Computed values

Calculations on ScZn2 (P63/mmc) with rev-vdW-DF2 yield a maximum phonon frequency without LO-TO splitting of 252 1/cm, an E_ZPE of 0.026 eV per atom and a S_vib at 298 K per mole of formula units of 109.0 J/(mol K).

Calculations on D023 HfAl3 with rev-vdW-DF2 yield a maximum phonon frequency without LO-TO splitting of 357 1/cm, an E_ZPE of 0.041 eV per atom and a S_vib at 298 K per mole of formula units of 106.9 J/(mol K).